Simulation summary

When Mg3Lu [Fm-3m] is calculated with LDA+U (remark: without LO-TO splitting), the highest zone-center phonon is 248 cm⁻¹.